Task: estimate the r²SCAN result for the (0 1 0) face of CN2Ti3 (Immm).
Answer: surface energy 1.60 J/m²

Q: What does r²SCAN give for the (110) surface of Ag2HgGeSeS3 (Pmn21)?
A: The surface energy is 0.18 J/m².

Task: estimate the r²SCAN result for the (100) surface of Ti2TaC (C2/m).
Answer: surface energy 2.27 J/m²

Task: estimate the r²SCAN result for the (112) surface of Sc2O (I41/amd).
Answer: surface energy 1.51 J/m²

Q: What does r²SCAN give for the (20-21) face of α-dysprosium?
A: The surface energy is 1.06 J/m².

Q: What does r²SCAN give for the (1 1 0) face of OSc3Zn (Pm-3m)?
A: The surface energy is 1.66 J/m².

Q: What does r²SCAN give for the (2 0 -1) face of AgAsO2 (C2)?
A: The surface energy is 0.48 J/m².

Task: estimate the r²SCAN result for the (111) surface of Tm2Sn2O7 (Fd-3m) (remark: may be polar).
Answer: surface energy 1.59 J/m²

Q: What does r2SCAN+rVV10 give for the (3 3 1) face of half-Heusler zirconium nickel tin (spin-paired calculation) (remark: may be polar)?
A: The surface energy is 2.32 J/m².

Q: What does r²SCAN give for the (20-21) face of Hf2NTi (P63/mmc)?
A: The surface energy is 2.03 J/m².

Task: estimate the r2SCAN+rVV10 result for the (11-20) face of La4O2Si (R-3m).
Answer: surface energy 0.79 J/m²

Q: What does r²SCAN give for the (0 1 0) face of Ca2InPt2 (C2/c)?
A: The surface energy is 0.96 J/m².

Q: What does r²SCAN give for the (2 0 1) face of OsZr5 (C2/m)?
A: The surface energy is 1.73 J/m².

Q: What does r²SCAN give for the (010) surface of Ti5Ru (C2/m)?
A: The surface energy is 2.15 J/m².

Q: What does r2SCAN+rVV10 give for the (001) surface of Ag2CdSnSeS3 (Cm)?
A: The surface energy is 0.38 J/m².

Task: estimate the r2SCAN+rVV10 result for the (01-13) face of CdI2-type germanium diiodide.
Answer: surface energy 0.19 J/m²